Simulation summary

[DFT-PBEsol] zirconium monocarbide, (110)-oriented film, thickness ≈ 8 Å: lattice parameter along the a axis = 3.301 Å, b-axis lattice constant = 4.669 Å, mean distance to the closest neighbouring atom = 2.254 Å, thickness d from the bottommost to the topmost atom = 6.451 Å
[rSCAN] MoWSi₄ in Cmme: DOS near EF (about ±0.4 eV) = 0.100 states/eV per atom
[DFT-PBE] RhNiAl2 in P4/mmm: V/N = 12.9 Å³ per atom
[PET-OMat-S (machine-learned potential)] AlGaIn₂N₄ in P3m1: enthalpy of formation = -0.38 eV per atom
[DFT-PBEsol] ScLiTe₂ (11-20) surface in R3m, slab thickness = 9.2 Å: calculated energy band gap = 0.80 eV
[DFT (LDA)] hexagonal diplatinum silicide (10-10) surface, slab thickness = 22.5 Å (remark: doubtful: it includes the strain energy of another functional's geometry): E_surf = 2.08 J/m2
[optB86b-vdW] ThAgPO in P4/nmm, (100) surface, 9.9 Å film: work function = 3.48 eV
[DFT (LDA)] HfTaC2 in P4/mmm, B substituting for C (next to 2 Hf and 4 Ta), 1 in 16: DOS near EF (about ±0.4 eV) = 0.242 states/eV per atom
[DFT-PBE] Al₃Cu₂Ni in P2/m, neutral Ni vacancy, relative to the pure elements, supercell of 24 atoms: E_form = 1.30 eV
[DFT-PBE] Al₅GaAsP₅ in Pmm2: calculated density = 2.824 g/cm^3, mean distance to the closest neighbouring atom = 2.390 Å, lattice parameter along the a axis = 3.920 Å, b-axis lattice constant = 11.77 Å, length of lattice vector c = 5.536 Å, average distance between As and its 4 nearest neighbours = 2.457 Å
[DFT-PBEsol] Si₃Ge₂Sn in Imm2, neutral Ge vacancy (next to 4 Si), relative to the pure elements, supercell of 30 atoms: E_form = 1.11 eV
[DFT-PBEsol] WNb (100) surface in Cmmm, slab thickness = 6.4 Å: calculated energy band gap = 0.00 eV
[DFT-PBE] InAlAsSb in Pmm2, neutral Al interstitial, 32-atom cell: largest displacement magnitude among host-lattice atoms = 0.154 Å
[DFT-PBE] IrWO₄ in P2₁/c: DOS near EF (about ±0.4 eV) = 0.475 states/eV per atom
[rev-vdW-DF2] WTaS₂Se₂ in P3m1, neutral W vacancy, relative to the pure elements, supercell of 24 atoms: E_form = 5.00 eV
[DFT-PBE] Ni₂Cu₄CoPt in P4/mmm: lattice parameter along the a axis = 3.632 Å, length of lattice vector c = 7.343 Å, calculated density = 10.73 g/cm^3, mean distance to the closest neighbouring atom = 2.546 Å, average distance between Ni and its 12 nearest neighbours = 2.578 Å, average distance between Cu and its 12 nearest neighbours = 2.578 Å